Computed values

| Formula | Symmetry | Theory | E_form [eV atom⁻¹] |
|---|---|---|---|
| MgIrGa | Pnma | PBEsol | -0.42 |
| BaLaRh2Si2 | Pmma, orthorhombic | r2SCAN+rVV10 | -0.55 |
| AcSBr | P63mc | r2SCAN+rVV10 | -2.45 |
| Mn3Fe6Ga3Ge2 | Pmm2, orthorhombic | r2SCAN | -0.12 |